Calculated properties

1. polar orthorhombic (Pca21) Hf0.5Zr0.5O2 with Ge on 6.25% of the cation sites, on a (111) polar-phase template at +2% epitaxial strain, in its own energetically favored orientation, one Hf15Zr15Ge2O64 quasirandom configuration: r²SCAN+rVV10 volume per cation site 34.12 Å³, mean in-plane stress (positive if tensile) 4.8 GPa
2. wurtzite InN, hydrogen interstitial defect, q = +1, n_def = 1 × 10²⁰ cm⁻³, no scattering by free carriers: r²SCAN + T-matrix and Boltzmann transport (remark: this method missed its lab check on dopants that give free carriers; the defect's scattering is probably a little low; rough, as an atom is too loosely held to be harmonic) lattice thermal conductivity at 300 K (perpendicular to c) 61.1 W/(m K), lattice thermal conductivity at 300 K (along c) 69.1 W/(m K)
3. Al4Ca in I4/mmm, Al on Ca's site paired with one Ca vacancy: RPBE (remark: the same calculation in r2SCAN missed its lab check on diffusion in compounds; a lower path may exist) migration barrier (in the basal plane) 1.64 eV, activation energy of diffusion, formation plus migration (in the basal plane, stoichiometric crystal at 300 °C) 2.76 eV
4. the reaction NH2NH* → NHNH* + H* on Ir(111) precovered with 13.6 F per nm², 1.03 nm² cell: rev-vdW-DF2 (remark: this method missed its lab check on clean surfaces' barriers; the barrier may be too high, as the path starts above the reactants' lowest state) activation barrier from the adsorbed reactant 1.26 eV, reverse activation barrier from the separately adsorbed products 0.95 eV, energy of the transition state less that on the clean surface, both relative to the gas -1.10 eV
5. adsorbed As atom on an isolated single layer of 2D arsenic in the buckled honeycomb phase: r²SCAN+rVV10 (remark: depends on the cell's size; not checked against measurements) formation energy when neutral (from solid As) 1.60 eV, formation energy when neutral (with As from the monolayer itself) 1.51 eV
6. polar orthorhombic HfO2 in Pca2_1, #29, silicon on the hafnium site, charge +1, spin 1/2, about C1 symmetry, nucleus: Hf with 7 O at 2.04 to 2.32 Å, 3.54 Å from the atom with the most spin: HSE06 (remark: the electron may be partly the host's own; the isotropic part lacks core polarization) isotropic ¹⁷⁷Hf hyperfine coupling a -5.17 MHz, axial ¹⁷⁷Hf hyperfine coupling b (A∥ = a + 2b) 0.15 MHz
7. polar orthorhombic (Pca21) Hf0.5Zr0.5O2 with Gd on 18.8% of the cation sites and compensating vacancies on 4.69% of the O sites, stress-free, one quasi-random Hf13Zr13Gd6O61 cell: HSE06 (remark: the polar phase is strongly distorted; a more distorted form of the stress-free polar phase is lower) mean static permittivity (at fixed strain) 24.4, static permittivity along the long axis a (at fixed strain) 21.0, static permittivity along b (at fixed strain) 23.9, static permittivity along the polar axis c (at fixed strain) 28.3
8. Al2SrSi2 in P-3m1, #164, r²SCAN geometry: r²SCAN + SOC + Boltzmann transport with a constant mean free path (remark: the same calculation in r2SCAN missed its lab check; the mean Hall coefficient's sign depends on the scattering that is assumed; so anisotropic that a polycrystal's value can lie far from the mean) ordinary weak-field Hall coefficient at 295 K (negative if electron-like) (field along a) -36.9 ×10⁻¹⁰ m³/C, ordinary weak-field Hall coefficient at 295 K (negative if electron-like) (field along c) -30.2 ×10⁻¹⁰ m³/C, ordinary weak-field Hall coefficient at 295 K (negative if electron-like) (averaged over directions) -34.6 ×10⁻¹⁰ m³/C
9. (101)-oriented α-cristobalite SiO2 with a single-silanol surface concentration of 4.9 × 10¹⁴ cm⁻², surface O atom (bonded to H and Si, and to Zr of the adsorbate; 0.1 Å above the adsorbate-free surface's top heavy atom) beside the adsorbed product of the step O-H* + Zr(NMe2)4 → O-Zr(NMe2)3* + HNMe2, surface coverage 0.61 nm⁻²: HSE06 ΔSCF on r²SCAN+rVV10 geometries (remark: its lab check passed, but had no case like this; the product may have lower forms) core-level O 1s binding energy (from the vacuum level of the adsorbate-free surface, calibrated to one measured line) 538.96 eV, core-level O 1s binding-energy shift (relative to the substrate's own line) 1.01 eV
10. Br-terminated Si(111) with one Br per top-layer Si atom, etch step (*Si)3SiBr + Br(g) → (*Si)2SiBr2 + *Si• (Br• breaking the Si-Si back bond), 1.15 nm² slab cell: r²SCAN+rVV10 (remark: its electronic state is in doubt; the saddle covers only part of the step) zero-point correction to the activation barrier (from the adsorbed state) -0.05 eV
11. gas-phase reaction Hf(NMe2)3(OEt) → Hf(NMe2)2(OEt) + NMe2: a collision-limit estimate on ωB97M(2)//PBE0-D3(BJ) (remark: not checked against measurements) log10 of an upper bound on the high-pressure rate constant in s⁻¹ (200 °C) -24.0, log10 of an upper bound on the high-pressure rate constant in s⁻¹ (300 °C) -16.5, log10 of an upper bound on the high-pressure rate constant in s⁻¹ (400 °C) -11.1
12. single Mg atom on freestanding monolayer 1H-WSe2 with a V_W defect: rev-vdW-DF2 on r²SCAN+rVV10 geometries (remark: the same calculation in r2SCAN+rVV10 missed its lab check) binding energy (at its deepest site, against the free atom, positive if bound) 4.09 eV, energy relative to an adatom on the pristine sheet (at its deepest site) -3.84 eV
13. transformation of V(O)(OH)2(OV(O)(OH)2) into V(O)(OH)3 and V(O)(OH)2(OOH) by reaction with H2O2 under aqueous conditions, in pure water, 1 M undissociated molecules, continuum solvation only: r²SCAN-D4/SMD//B3LYP-D4 (remark: checked against only a few measurements) Gibbs energy of reaction at 25 °C -0.6 kJ/mol
14. Ni adatom on a free-standing 1H-WS2 monolayer with a nearest-neighbour S divacancy in the top layer: r²SCAN+rVV10 (remark: this method missed its lab check) binding energy (at its deepest site, against the free atom, positive if bound) 4.28 eV, energy relative to the free atom (at the transition state for passing through) -0.58 eV, energy relative to bulk Ni (at its deepest site) 0.57 eV, energy relative to bulk Ni (at the transition state for passing through) 4.27 eV, energy relative to an adatom on the pristine sheet (at its deepest site) -1.28 eV, energy relative to an adatom on the pristine sheet (at the transition state for passing through) 2.41 eV
15. gas-phase dissociation SiMe3(OH) → SiMe2(OH) + CH3: CCSD(T)//ωB97X-D3(BJ) (remark: not checked against measurements) bond dissociation energy at 0 K 3.98 eV
16. atomic H adsorbed on Ru(0001) precovered with 7.9 O per nm², 1.02 nm² cell: optB88-vdW//rev-vdW-DF2 (remark: the same calculation in rev-vdW-DF2 missed its lab check on clean surfaces) formation energy (against H2(g)) -0.13 eV, change in adsorption energy from the clean surface (positive if weaker) 0.43 eV